DFT results

Within r2SCAN, a V(Hf)-Li(i) pair in monoclinic hafnium oxide (net charge -1 e) is found to have a Bader charge of Hf (one atom 3.7 Å from the defect's centre) of 2.61 e.